{"formula": "Cd5MgTe6", "sg": "P-4m2", "case": "Se dopant on a Te site (site 1 of 3), site fraction 1/12", "xc": "GGA-PBEsol", "substitution energy E_sub [eV]": -0.30}
{"formula": "HfTaS2Se2", "sg": "P3m1", "case": "Te substituting for S (next to 3 Hf), 1 in 8", "xc": "rev-vdW-DF2", "density of states within about 0.4 eV of the Fermi energy [states/eV per atom]": 0.355}
{"formula": "Co3FeGa4", "sg": "P4/mmm", "case": "Sn dopant on a Ga site (next to 4 Co and 4 Fe), site fraction 1/16", "xc": "r2SCAN meta-GGA", "remark": "doubtful", "substitution energy E_sub [eV]": 1.10}
{"formula": "Cu3Sn", "sg": "P63/mmc", "case": "(11-20) surface plane, 11.0 Å slab", "xc": "HSE06 hybrid DFT", "remark": "doubtful: it includes the strain energy of another functional's geometry", "γ_surf [J m-2]": 1.16}
{"formula": "CdPb4S5", "sg": "I4/m", "case": "(100) surface plane, 9.2 Å slab", "xc": "DFT-LDA", "ionization potential [eV]": 4.79}
{"formula": "B2FeNi3", "sg": "Fmm2", "xc": "GGA-PBEsol", "density of states within about 0.4 eV of the Fermi energy [states/eV per atom]": 0.799, "degree of spin polarisation around EF [%]": -24.51, "maximum site-projected spin moment [μB]": 1.665}
{"formula": "ordered PbSe0.25Te0.75", "sg": "Cmmm", "case": "neutral Pb antisite on the Te site (site 2 of 2), periodic cell with 32 atoms", "xc": "r2SCAN meta-GGA", "average nearest-neighbor outward relaxation at the defect site [Å]": -0.019, "maximum host-atom displacement [Å]": 0.193}
{"formula": "NiY2Zn", "case": "slab model of the (110) surface, ca. 10 Å thick", "xc": "HSE06 hybrid DFT", "computed Eg [eV]": 0.00}
{"formula": "SrCaSe4", "sg": "P4/nbm", "xc": "mBEEF", "formation energy [eV atom⁻¹]": -1.45}
{"formula": "AlAsGaN", "sg": "Pmn21", "case": "Zn dopant on an Al site, site fraction 1/8", "xc": "WC", "density of states within about 0.4 eV of the Fermi energy [states/eV per atom]": 0.062}
{"formula": "Pd2Ta", "sg": "Immm", "case": "Sb dopant on a Ta site, site fraction 1/9", "xc": "AM05", "remark": "doubtful: it includes the strain energy of another functional's geometry", "substitution energy E_sub [eV]": 0.74}
{"formula": "I5In2Tl3", "sg": "C2/m", "case": "neutral In antisite on the Tl site (site 2 of 2), 30 atoms per supercell, pure elements as reference", "xc": "optB88-vdW", "remark": "doubtful: it includes the strain energy of another functional's geometry", "energy of formation [eV]": 0.29}
{"formula": "AgAuScY", "sg": "P4mm", "case": "(110) surface plane, 7.3 Å slab", "xc": "GGA-PBEsol", "density of states within about 0.2 eV of the Fermi energy [states/eV per atom]": 0.946}
{"formula": "ordered Ge0.5Si0.5O2", "sg": "P-421m", "case": "(001) surface plane, 16.7 Å slab", "xc": "r²SCAN+D3(BJ)", "ionization potential [eV]": 6.63}
{"formula": "AlH6LiRb2", "sg": "P-3m1", "xc": "HSE06 hybrid DFT", "computed maximum gap around the Fermi energy [eV]": 3.545, "computed E_LUMO − E_HOMO [eV]": 3.545}
{"formula": "Cu2ZnSiSSe3", "sg": "P1", "case": "neutral Cu-on-Se antisite (site 2 of 2), 40-atom cell, from the pure elements", "xc": "r2SCAN meta-GGA", "energy of formation [eV]": 3.42}
{"formula": "Ga2O4Sn", "sg": "Ama2", "case": "N dopant on an O site (site 1 of 3), site fraction 1/24", "xc": "HSE06 hybrid DFT", "remark": "doubtful: it includes the strain energy of another functional's geometry", "substitution energy E_sub [eV]": 4.53}
{"formula": "ordered Mg0.5Cd0.5S", "sg": "Pna21", "xc": "r2SCAN meta-GGA", "formation energy [eV atom⁻¹]": -1.23}
{"formula": "galena (PbS)", "sg": "Fm-3m", "case": "Ge dopant on a S site, site fraction 1/16", "xc": "HSE06 hybrid DFT", "remark": "doubtful: the moment doesn't fit the electron count, so bands are partly filled on this k-mesh", "computed E_LUMO − E_HOMO [eV]": 0.000, "net spin magnetization integrated over the cell [μB]": 1, "maximum site-projected spin moment [μB]": 0.328}
{"formula": "Ge3SeSn2Te4", "sg": "Cm", "case": "neutral Te vacancy (site 3 of 4), 30 atoms per supercell, pure elements as reference", "xc": "r2SCAN meta-GGA", "remark": "doubtful: it includes the strain energy of another functional's geometry", "energy of formation [eV]": 2.08}
{"formula": "Ir3La2Si4Ti", "sg": "C222", "xc": "GGA-PBEsol", "density of states within about 0.4 eV of the Fermi energy [states/eV per atom]": 0.646}
{"formula": "TiTaC2", "sg": "I41/amd", "case": "Si substituting for C, 1 in 16", "xc": "r2SCAN meta-GGA", "substitution energy E_sub [eV]": 4.00}
{"formula": "S2Sn", "sg": "Fd-3m", "case": "Fe dopant on a Sn site, 6.25% Fe doping", "xc": "r2SCAN meta-GGA", "net spin magnetization integrated over the cell [μB]": 2, "maximum site-projected spin moment [μB]": 2.123}
{"formula": "AgBaCuSb2", "sg": "P4/nmm", "case": "(100) surface plane, 7.1 Å slab", "xc": "TM", "E_vac − EF [eV]": 3.93}
{"formula": "AuCoO2", "sg": "R-3m", "case": "(11-20) surface plane, 10.0 Å slab", "xc": "HISS", "remark": "doubtful: it includes the strain energy of another functional's geometry", "γ_surf [J m-2]": 1.24}
{"formula": "Ge2P8SiSnZn4", "sg": "Cm", "xc": "r2SCAN meta-GGA", "density [g/cm^3]": 4.069, "mean nearest-neighbour (NN) spacing [Å]": 2.302, "unit-cell edge length a [Å]": 13.37, "cell length b [Å]": 7.742, "lattice parameter c [Å]": 7.724, "β (conventional cell) [degrees]": 125.1}
{"formula": "Ta4Nb3VC8", "sg": "P2/m", "case": "neutral V-on-Nb antisite (site 1 of 2), 32-atom cell", "xc": "r2SCAN meta-GGA", "average nearest-neighbor outward relaxation at the defect site [Å]": -0.039, "maximum host-atom displacement [Å]": 0.042}
{"formula": "N2NbOY", "sg": "Pmc21", "case": "(010) surface plane, 12.3 Å slab", "xc": "HSE06 hybrid DFT", "ionization potential [eV]": 5.75}
{"formula": "Co2FeNi", "sg": "R3m", "xc": "SOGGA", "remark": "doubtful: it includes the strain energy of another functional's geometry", "formation energy [eV atom⁻¹]": 0.03}
{"formula": "Au2InSn", "sg": "Pmmn", "case": "(100) surface plane, 8.5 Å slab", "xc": "HSEsol", "computed Eg [eV]": 0.00}
{"formula": "MoO6V2", "sg": "P42/mnm", "case": "(001) surface plane, 8.2 Å slab", "xc": "HSE06 hybrid DFT", "E_vac − EF [eV]": 4.22}
{"formula": "Cu2ZnSnS4", "sg": "I-42m", "case": "Pd substituting for Cu, 1 in 10", "xc": "HSE06 hybrid DFT", "computed maximum gap around the Fermi energy [eV]": 0.676, "computed E_LUMO − E_HOMO [eV]": 0.000}